Simulation summary

PBEsol with spin–orbit coupling predicts that Nb$_6$AlTe in Pm$\bar{3}$ has a maximum phonon energy of 37 meV.

PBEsol with spin–orbit coupling gives Bi-IV in Cmce a maximum phonon energy of 10 meV.